adsorbed CO on Si-terminated NbSi$_{2}$(10$\bar{1}$2) carrying 11.7 pre-adsorbed O per nm², 1.53 nm² cell
functional: rev-vdW-DF2
remark: this method missed its lab check on clean surfaces; the surface itself rearranges; the layer rearranges into a higher form than its reference, and a lower one may exist; the layer has a lower arrangement that the search missed; may include a further rebuilding of the surface
adsorption energy (negative if bound): -1.33 eV
change in adsorption energy from the clean surface (positive if weaker): 0.09 eV

Sc(acac)3 adsorbed on Al/Sc-terminated Al3Sc(111) precovered with 15.3 Al per nm², 2.03 nm² cell, acac: acetylacetonate
functional: optB88-vdW//rev-vdW-DF2
remark: the same calculation in rev-vdW-DF2 missed its lab check on clean surfaces; the surface itself rearranges; an adsorbed state may be short-lived
adsorption energy (negative if bound): -2.47 eV

SiMe3(NHSiMe3) adsorbed on chlorinated monoclinic HfO2(-111), with 2.3 terminal Cl and 6.9 bridging Cl per nm², coverage 0.76 per nm², intact
functional: ωB97M-V//r²SCAN+rVV10
remark: not checked against measurements
adsorption energy (negative if bound): -0.68 eV

IrCl(CO)$_{3}$ adsorbed on silicon-terminated IrSi(011) (lattice axes b < a < c) with a precoverage of 19.1 Ir per nm², 1.57 nm² cell
functional: optB88-vdW//rev-vdW-DF2
remark: the same calculation in rev-vdW-DF2 missed its lab check on clean surfaces; an adsorbed state may be short-lived; it may split as it lands
adsorption energy (negative if bound): -3.52 eV

CF2 adsorbed on GaN(0001), with H on three in four of the top Ga atoms, coverage 0.95 per nm², intact
functional: rev-vdW-DF2//r²SCAN+rVV10
remark: not checked against measurements; the slab has an unscreened polarization field; at best metastable, as a reacted form is lower in r2SCAN+rVV10
adsorption energy (negative if bound): -1.06 eV

MoCl$_{5}$* on CH$_{3}$-precovered Mo(321), 7.2 CH$_{3}$ nm⁻², 1.11 nm² cell
functional: r²SCAN+rVV10//rev-vdW-DF2
remark: the same calculation in rev-vdW-DF2 missed its lab check on clean surfaces; the layer rearranges into a higher form than its reference, and a lower one may exist; the search may have missed a lower arrangement of the layer
adsorption energy (negative if bound): -3.15 eV

atomic Cl adsorbed on Co/Si-terminated CoSi(100) precovered with 0.6 iPr-dad per nm², 1.56 nm² cell, iPr-dad: 1,4-diisopropyl-1,4-diazabutadiene
functional: r²SCAN+rVV10//rev-vdW-DF2
remark: the same calculation in rev-vdW-DF2 missed its lab check on clean surfaces; the energy of spin polarization is rev-vdW-DF2's; the slab's lower magnetic state isn't used
adsorption energy (negative if bound): -3.69 eV

AlEt3 adsorbed on bare hexagonal La2O3(0001), coverage 0.83 per nm², intact
functional: rev-vdW-DF2//r²SCAN+rVV10
remark: not checked against measurements; counts from the monomer, though the vapour can be largely dimers
adsorption energy (negative if bound): -2.11 eV